r2SCAN gives the (010) facet of Rb2CaSn2Se4 (rubidium calcium tin selenide) [C2/m, No. 12] (t_film = 8.3 Å) a mean distance to the nearest neighbour of 2.759 Å, a distance between the film's outermost nuclei of 7.172 Å and a shortest distance between two atoms of 2.516 Å.

PBEsol gives the (100) facet of Hg2STe2Zn [I-4m2, No. 119] (t_film = 4.3 Å) a surface energy of 0.19 J/m2.